We ran DFT-PBEsol on TiTaNb2 (F-43m, #216) and found that its elastic stiffness coefficient c44 is 30.48 GPa, its directionally averaged bare plasma frequency is 7.838 eV, its ρ × λ (directional average) is 4.030 10⁻¹⁶ Ω m², its Poisson's ratio from the Hill-averaged bulk and shear moduli is 0.405, its polycrystalline P-wave velocity is 4.653 km s⁻¹ and its polycrystalline shear wave velocity is 1.859 km s⁻¹.